Simulation summary

* Na3LiNiSeO6 [C2, monoclinic]: r2SCAN+U shifted to the HSE06 gap refractive index at long wavelengths 1.80, electronic permittivity 3.25, refractive index at 589 nm 1.83, birefringence at long wavelengths 0.066, birefringence at 589 nm 0.073, Abbe number 36
* YSc2In3Se6 [C2/m]: r2SCAN+rVV10 shifted to the HSE06 gap refractive index at long wavelengths 3.11, electronic permittivity 9.69, refractive index at 589 nm 3.80, birefringence at long wavelengths 0.265, birefringence at 589 nm 0.602, onset of direct absorption at 1 per μm 1.72 eV
* Ba3CoSb2O9 [P-3m1, trigonal]: r2SCAN+U shifted to the HSE06 gap refractive index at long wavelengths 2.06, electronic permittivity 4.25, refractive index at 589 nm 2.15, birefringence at long wavelengths 0.023, birefringence at 589 nm 0.027, onset of direct absorption at 1 per μm 2.55 eV
* K4NpPu3S8 [R-3m, rhombohedral]: r2SCAN+rVV10 shifted to the HSE06 gap refractive index at long wavelengths 2.37, electronic permittivity 5.63, refractive index at 589 nm 2.23, birefringence at long wavelengths 0.368, birefringence at 589 nm 0.069, onset of direct absorption at 1 per μm 1.69 eV